Mn2Fe3Si [P4/nmm]
functional: r²SCAN
net magnetic moment μ: 1.11 μB/atom

NaSc26Bi13 [I4/mmm]
functional: r²SCAN+rVV10
ΔEf: -0.62 eV per atom

LiF(100) with a CaS(100) overlayer
functional: r²SCAN+rVV10
work of separation per unit area: 0.378 J m⁻²
shortest nearest-neighbour distance across the interface: 2.58 angstrom
potential step due to the interface dipole: 1.17 eV

P21/m ZrSe3(001) on R-3c IrF3(01-12)
functional: r²SCAN+rVV10
work of separation per unit area: 0.699 J m⁻²
shortest nearest-neighbour distance across the interface: 2.46 angstrom
potential step due to the interface dipole: -2.70 eV

hexagonal BN(0001) with a CdBr2(0001) [4H polytype] overlayer
functional: r²SCAN+rVV10
work of separation per unit area: 0.273 J m⁻²
shortest nearest-neighbour distance across the interface: 3.46 angstrom
potential step due to the interface dipole: 0.164 eV

Y2InGe2 [P4/mbm]
functional: r²SCAN
ρ: 6.37 g/cm^3
energy above the lowest-energy combination of other phases: -1 meV atom⁻¹
crystal binding energy relative to isolated atoms: 4.49 eV per atom
D(EF): 0.44 per eV per atom

NiSi/AlGaSb2(110) metal-semiconductor junction
functional: r²SCAN
specific interfacial energy: 0.943 J m⁻²

AuSn(10-11) with a Rh(111) overlayer, fit 2
functional: r²SCAN+rVV10
work of separation per unit area: 3.09 J m⁻²
shortest nearest-neighbour distance across the interface: 2.55 angstrom
junction contact potential: 0.920 eV

SrTiO3(100) covered by TaAs(001)
functional: r²SCAN+rVV10 with HSE06 band edges
remark: this method failed a lab check: a barrier's change between two metals on one substrate
Ec − EF at the interface: 0.296 eV
EF − Ev at the interface: 3.04 eV

AlAs(100) with an YP(100) overlayer
functional: r²SCAN+rVV10
shortest nearest-neighbour distance across the interface: 2.45 angstrom
potential step due to the interface dipole: -1.38 eV

P63mc BeO(0001)B on P3221 SiO2(10-10), fit 4
functional: r²SCAN+rVV10 with HSE06 band edges
VBO (BeO − SiO2): 1.38 eV
CBO (BeO − SiO2): 3.11 eV

MoO3/GaSe bilayer
functional: HSE06 with r²SCAN's spin-orbit shift
remark: unreliable, as it has next to no gap
calculated Eg(GaSe): 2.98 eV
calculated Eg(MoO3): 3.04 eV